First-principles data

1. CoNi3 in R-3m, No. 166, -1.5% biaxial strain parallel to (0001): DFT-PBEsol lattice constant a 2.408 Å, lattice constant c 24.26 Å, density 9.606 g/cm³, mean distance to the nearest neighbour 2.408 Å, shortest distance from Ni to its first shell of neighbours 2.408 Å, longest distance from Ni to its first shell of neighbours 2.465 Å